Task: estimate the r2SCAN meta-GGA result for a single N-for-O substitution in a low-density model of amorphous InGaZnO₄ at 5.24 g/cm³ (at an O site with original bond lengths of 1.80 and 1.87 Å (Ga–O) and 1.95 Å (Zn–O)) (remark: a learned potential made the glass; not checked against measurements, and a related check on crystals missed; a single hole may be bound too weakly; one site in one model; the holes would rather be in the valence band).
Answer: donor level (+/0) below Ec 1.37 eV and donor level (+/0) above Ev -0.13 eV